First-principles data

Q: What does LAK on r²SCAN geometries give for R3m-structured InGaZnO4 with 4.9×10²⁰ Sn atoms per cubic centimeter in place of 4% of its Zn atoms (crystal with separate Ga and Zn layers, neutral dopants in a periodic supercell, undoped r2SCAN lattice parameters, without SOC) (remark: not checked against measurements)?
A: The EF − E_CBM is 1.050 eV.

Q: What does r²SCAN give for a pair of substitutional manganese (replacing iridium) and interstitial carbon atoms in cubic iridium (Ir) in Fm-3m, No. 225 (108-site supercell, pair separation 4.32 Å, 1 common host neighbor, C coordinated by 6 Ir) (remark: not checked against measurements; the functionals find different magnetic states)?
A: The binding energy (positive for attraction) is 0.062 eV.

Q: What does GGA-PBEsol give for the point defect Au_Ga in monoclinic gallium(III) oxide (octahedral Ga site, neutral charge state)?
A: The distance between Au and its 2 nearest O neighbours is 2.00 Å, the Au–O bond-stretching force constant (2 nearest O neighbours) is 14.3 eV/Å², the separation between gold and its 3rd closest neighbouring oxygen atom is 2.02 Å, the Au–O bond-stretching force constant k (3rd closest O atom) is 12.6 eV/Å², the interatomic distance r(Au–O) to the 4th closest O atom is 2.04 Å and the Au–O stretching force constant for the 4th nearest O atom is 11.3 eV/Å².

Task: estimate the r²SCAN + one-dimensional multiphonon theory with HSE06 coupling result for C on O's site next to Sn on Hf's site in monoclinic HfO2 in P21/c (on the O site with 3 Hf neighbours at a mean 2.08 Å, net spin 1 μB at charge +1 and 2 μB at charge 0) (remark: one charge is never the lowest (negative U); the spin is unsure; one vibration describes it poorly; from an extrapolated curve; other routes probably dominate; such values missed their lab check badly, and real capture can be far faster).
Answer: direct MPE electron capture cross section at 300 K (initial charge +1) 2.7e-20 cm²

Task: estimate the HSE06-D3//r²SCAN+rVV10 result for dicobalt hexacarbonyl tert-butylacetylene adsorbed on Si0.5Ge0.5(100)-(2×1), with one Cl on each dimer atom (molecularly adsorbed at 0.41 per nm²) (remark: not checked against measurements; one random arrangement of the alloy).
Answer: electronic adsorption energy ΔE_ads, exothermic negative -0.67 eV

Q: What does r²SCAN ΔSCF on r²SCAN+rVV10 geometries give for an O atom (in C2H5OSb; bonded to C and Sb) of the adsorbed product of the step O-H* + O-Sb(OEt)2* → (O)2Sb(OEt)* + EtOH (earlier: Sb(OEt)3 binds at O-H and loses OEt as EtOH) on a-SiO2 (4.1 OH/nm²) (adsorbed at a surface density of 0.69 × 10¹⁴ per cm²) (remark: its lab check passed, but had no case like this; one small patch, and a learned potential made the glass; the surface is metastable, as it has a lower form; the product may have lower forms; less sure, as electrons probably drifted into a level that the hole pulls down)?
A: The EB(O 1s) (adsorbate-free surface E_vac = 0, calibrated to one experimental line) is 537.03 eV, the XPS chemical shift of O 1s from the substrate component is -1.17 eV and the O 1s final-state shift vs. the substrate line is -0.58 eV.

Task: estimate the r²SCAN result for Cd_In-H_i in zinc-blende indium phosphide in F-43m, No. 216 (charge 0, C3v symmetry, atom: the defect's H, with 1 P and 1 Cd as neighbours).
Answer: highest single-atom vibrational wavenumber with all other atoms frozen 2370 cm-1, second-highest vibrational wavenumber from the single-atom partial Hessian (all other atoms frozen) 435 cm-1 and lowest vibrational wavenumber from the single-atom partial Hessian (all other atoms frozen) 434 cm-1

Q: What does r²SCAN ΔSCF on r²SCAN+rVV10 geometries give for an O atom (bonded to H and C; donating an H bond to O) of intact adsorbed acetylacetone (enol) on clean Si(111)(2×2), adatom–rest-atom model (adsorbed at a surface density of 0.65 × 10¹⁴ per cm²) (remark: not checked against measurements; the real surface's full reconstruction is left out; at best metastable, as a reacted form is lower)?
A: The O 1s XPS chemical shift vs. O bonded to H and C in gaseous acetylacetone is -1.85 eV, the initial-state part of the O 1s shift (relative to O bonded to H and C in gaseous Hacac) is -0.14 eV and the final-state (screening) part of the O 1s shift (relative to O bonded to H and C in gaseous Hacac) is -1.71 eV.

Task: estimate the ωB97M-V//ωB97X-D3(BJ) result for the reactant complex of the gas-phase ligand exchange SiHI2CH3 + Al(CH3)3 → SiI2(CH3)2 + AlH(CH3)2 (singlet) (remark: not checked against measurements).
Answer: ΔH_298 with respect to the isolated reactants -27.6 kJ/mol

Task: estimate the HSE result for N_O-N_O in B1 magnesium oxide (charge +3, spin 1/2, about C2v symmetry, nucleus: O with 6 Mg at 2.09 to 2.12 Å, 2.83 Å from the atom with the most spin).
Answer: oxygen-17 hyperfine interaction tensor eigenvalue closest to zero 0.50 MHz, intermediate-magnitude principal value of the ¹⁷O hyperfine tensor 0.70 MHz, ¹⁷O principal hyperfine coupling constant (largest in magnitude) 0.93 MHz and core-polarisation term of the isotropic ¹⁷O HFCC -0.09 MHz

Task: estimate the binary-encounter-Bethe (BEB) theory on G0W0 levels//ωB97X-D3(BJ) result for gaseous Ti(CH2SiMe3)Cl3 (name: trichloro(trimethylsilylmethyl)titanium) (remark: not checked against measurements).
Answer: total electron ionization cross section at 100 eV 28.4 Å², total electron ionization cross section at 200 eV 22.0 Å², total electron ionization cross section at 500 eV 12.7 Å² and total electron ionization cross section at 1000 eV 7.63 Å²

Q: What does GGA-PBEsol give for non-polar orthorhombic (Pbcn) Hf0.5Zr0.5O2 with Sc on 6.25% of the cation sites and W on 3.12% of the cation sites (stress-free, one quasi-random Zr15Hf14Sc2WO64 cell) (remark: not checked against measurements)?
A: The energy difference from the polar Pca2_1 phase, E − E(Pca2_1) is 70.8 meV per formula unit.

Q: What does r²SCAN + harmonic transition-state theory on rescaled RPBE geometries and vibrations give for I interstitial migration in cubic nickel (Ni) in Fm-3m, No. 225 (ferromagnetic, at rest I takes a site of Ni and pushes that atom out, under 1 bar each of HI and H2, as if the solution stayed dilute and no compound formed) (remark: not checked against measurements; the lowest interstitial has a host atom off its site, which may take a high barrier to reach; in the undisturbed crystal it would dissolve less, bind to vacancies more strongly and perhaps move faster; the small cell strains the interstitial, raising its energy; the small cell strains the saddle, raising its energy; this functional tends to overestimate metals' moments)?
A: The log10 P (permeability in atoms/m/s, T = 100 °C) is -101.3, the log10 P (permeability in atoms/m/s, T = 400 °C) is -48.4 and the log10 P (permeability in atoms/m/s, T = 800 °C) is -23.8.

Q: What does r²SCAN+rVV10 give for the band of the in-plane vibration of H bonded to three Rh (the higher in wavenumber of 2 such; one mode per cell) at the reacting site after the step H2O → OH* + H* (H2O dissociates at a bond to H) on pristine Rh(111) slab (slab model with a cell area of 1.0 nm²) (remark: such values missed their lab check in r2SCAN+rVV10; the product may have lower forms)?
A: The ω_harm is 800 cm-1 and the harmonic vibrational frequency upon H-to-D isotopic substitution is 566 cm-1.

Task: estimate the PBEsol on HSE06 geometries result for Si_C-C_i in cubic diamond (carbon) (charge +1, spin 1/2, about Cs symmetry, nucleus: C with 4 C at 1.36 to 1.54 Å, 2.31 Å from the atom with the most spin).
Answer: A_iso(¹³C) 34.5 MHz, axial component b of the carbon-13 hyperfine tensor (A∥ = a + 2b) 2.91 MHz and integrated spin magnetization in the atom's Voronoi volume 0.019 electrons

Q: What does r²SCAN give for a Zn atom (neighbours O at 1.95, 1.95 and 2.04 Å; H at 1.58 Å; nearest metal Ga at 2.71 Å; 1.58 Å from the defect) at an O vacancy holding one H (charge 0; as H on metal; the missing O was bonded to 1 Ga and 3 Zn; nearest metals Zn at 1.8 Å, Ga at 1.9 Å, Zn at 1.9 Å, Zn at 2.0 Å and Zn at 3.7 Å) in amorphous gallium-zinc oxide (1:1 Ga:Zn) (remark: a learned potential made the glass; it may ionize in a larger cell; this form is never the stable one in HSE06)?
A: The Ns↑ − Ns↓ in the atom's PAW sphere is 0.011 electrons, the atomic p spin population (PAW sphere) is 0.012 electrons and the d-orbital spin population in the atom's PAW sphere is 0.005 electrons.

Task: estimate the HISS result for N on O's site in HfSiO4 in I41/amd (net spin 0 μB at charge +5 and 1 μB at charge +4, in a metastable form at charge +4) (remark: it has rearranged away from the named sites; the same atoms are lower as another defect; an unsure charge correction).
Answer: configuration coordinate displacement ΔQ for the +5/+4 transition 10.15 amu^½ Å and max. atomic displacement, +5/+4 1.31 Å

Task: estimate the PBEsol ΔSCF on r²SCAN+rVV10 geometries result for a surface In atom (bonded to 5 O, and to Cl of the adsorbate; 1.3 Å below the adsorbate-free surface's top heavy atom) beside reacted TaCl5 (split into Cl4Ta (on In and O) and Cl (on In)) on bare bixbyite In2O3(111) (coverage 0.56 per nm²) (remark: its lab check passed, but had no case like this; other products may be lower).
Answer: XPS chemical shift of In 3d5/2 from the substrate component 0.48 eV

Q: What does rev-vdW-DF2 give for the reaction H2* → 2 H* on Ni/Si-terminated NiSi(111) precovered with 1.9 (EtCp) per nm² (1.54 nm² cell) (remark: this method missed its lab check on clean surfaces' barriers)?
A: The forward barrier Ea,fwd, referenced to the adsorbed reactant is 0.29 eV and the reverse activation energy relative to the separately adsorbed products is 1.39 eV.

Task: estimate the PBEsol on HSE06 geometries result for an O vacancy (charge -2; 4.5 Å into the orthorhombic Hf0.5Zr0.5O2 from the interface; nearest its centre are Zr at 1.8 Å, Zr at 2.0 Å and Hf at 2.1 Å) in a stack of orthorhombic Hf0.5Zr0.5O2(100) film on an amorphous SiO2 substrate (remark: atoms' shifts narrowly missed their lab check; one small model of the interface; the alloy is an ordered stand-in).
Answer: initial-state shift in the 1s binding energy of one oxygen atom caused by the defect centered 3.3 Å away -0.21 eV, initial-state shift in the 4f binding energy of one hafnium atom caused by the defect centered 3.3 Å away -0.46 eV, initial-state shift in the 3d binding energy of one zirconium atom caused by the defect centered 3.4 Å away -0.43 eV and initial-state shift in the 1s binding energy of one oxygen atom caused by the defect centered 3.4 Å away -0.33 eV

Task: estimate the optB86b-vdW result for a bilayer of GaSe-type Ga2SeTe (Se-Ga-Ga-Te from the bottom) in AbbA BccB stacking (bottom-up stacking notation, uppercase anions) (remark: not checked against measurements).
Answer: electrostatic potential difference (vacuum above minus vacuum below) 623.9 mV, ω_shear (rigid layers) 13.7 cm-1 and interlayer breathing mode frequency in the rigid-layer approximation 23.2 cm-1

Q: What does r²SCAN + one-dimensional multiphonon theory with HSE06 coupling give for the point defect Fe_Zr in monoclinic zirconium dioxide (total magnetic moment 4 μB for q = 0 and 5 μB for q = -1) (remark: the spin is unsure; the host also self-traps holes; from an extrapolated curve; near or past the s-wave limit, so it only shows fast capture; such values missed their lab check badly, and real capture can be far faster)?
A: The hole trapping cross-section at 300 K, direct multiphonon mechanism, trap charge -1 before capture is 2.7e-14 cm².

Q: What does r²SCAN give for a pair of substitutional rhodium (replacing copper) and interstitial hydrogen atoms in cubic copper (Cu) in Fm-3m, No. 225 (108-site supercell, pair separation 4.00 Å, 1 common host neighbor, H coordinated by 6 Cu) (remark: not checked against measurements)?
A: The binding energy (positive for attraction) is 0.027 eV.

Task: estimate the r²SCAN+rVV10 result for the reaction O-H* + AlHMe2 → O-AlMe2* + H2 (first ligand exchange) on hydroxylated α-Al2O3(0001) surface bearing 15.3 bridging OH per nm² (computational cell spanning 1.37 nm^2) (remark: other bonds change too).
Answer: change in zero-point energy from the adsorbed initial state to the transition state -0.10 eV, ΔE_ZPE of the TS, referenced to infinitely separated reactants -0.01 eV and zero-point energy correction to the reaction energy (separated reactants to separated products) -0.13 eV

Task: estimate the HSE result for N-on-O substitutional defect near the amorphous HfO2/amorphous InGa3Zn2O8 heterointerface (within a-HfO2, 5.5 Å beyond interface 1, first shell of 4 Hf) (remark: one site in one model; this method missed its lab check).
Answer: 14N isotropic hyperfine interaction at the main spin-bearing atom, charge state +4 34.0 MHz

Q: What does RPBE + harmonic transition-state theory on rescaled r²SCAN geometries and vibrations give for F interstitial migration in orthorhombic dimolybdenum carbide (Mo2C) in Pbcn, No. 60 (fastest direction: [001]) (remark: not checked against measurements)?
A: The base-10 logarithm of the diffusivity D (m²/s) at 100 °C is -11.2, the base-10 logarithm of the diffusivity D (m²/s) at 400 °C is -9.5, the base-10 logarithm of the diffusivity D (m²/s) at 800 °C is -8.6, the activation energy for diffusion from the Arrhenius slope at 400 °C is 0.29 eV and the log10 of the diffusion pre-exponential factor D0 (m²/s) at 400 °C is -7.3.

Task: estimate the rev-vdW-DF2 result for the surface step Al(C2H5)I* → AlI* + C2H5* on aluminum/copper-terminated η2-CuAl(001), cell axes b < c < a (remark: this method puts whole depositions too far uphill).
Answer: reaction energy with each species adsorbed separately -0.13 eV

Task: estimate the HSE06 at r²SCAN's lattice result for B_C-F_i in 4H-silicon carbide (4H polytype, charge +2, Cs symmetry, local vibrational mode: the 2nd highest of 2, an asymmetric Si-B-Si stretch).
Answer: harmonic vibrational wavenumber 1026 cm-1

Task: estimate the HSE06 on r²SCAN geometries result for an O atom (bonded to 3 In at 2.07 to 2.21 Å) in amorphous indium-zinc oxide (2:1 In:Zn) (quenched, defect-free, sample ID 6) (remark: such values missed their lab check; a learned potential made the glass).
Answer: ¹⁷O quadrupolar coupling constant C_Q 5.34 MHz

Task: estimate the r²SCAN+rVV10 result for polar o-Hf0.5Zr0.5O2 with 18.8% of the cations replaced by Cr and 4.69% of the O sites left vacant as compensation (no applied stress, one SQS realization with cell contents Hf13Zr13Cr6O61) (remark: not checked against measurements).
Answer: calculated band gap Eg (counting any defect levels) 2.0 eV

Task: estimate the r²SCAN+rVV10 result for an orthorhombic (Pca2_1) Hf0.5Zr0.5O2(001) ferroelectric capacitor with N-terminated TiN(111) electrodes at zero bias (8 cation planes thick, ordered alloy, rock-salt TiN strained to fit the film, abrupt single-domain model, polarization counted from cubic fluorite, with 1/2 O added and 1/2 H added for each outermost cation at its top interface, polarized toward the top interface) (remark: not checked against measurements).
Answer: average out-of-plane polar off-centering of cations relative to anions in the bulk 0.29 Å

Task: estimate the transition-state theory with Eckart tunneling on ωB97M-V//ωB97X-D3(BJ) result for the gas-phase abstraction reaction of ScBr3 with CH3 to give ScBr2 and CH3Br (remark: not checked against measurements; in ωB97M-V at 300 °C it's limited by the products' separation, so only an upper bound).
Answer: log10 of the bimolecular rate constant in cm³/(molecule·s) at 100 °C (high-pressure limit) -25.4, log10 of the bimolecular rate constant in cm³/(molecule·s) at 200 °C (high-pressure limit) -22.0, log10 of the bimolecular rate constant in cm³/(molecule·s) at 300 °C (high-pressure limit) -19.9 and log10 of the bimolecular rate constant in cm³/(molecule·s) at 400 °C (high-pressure limit) -18.6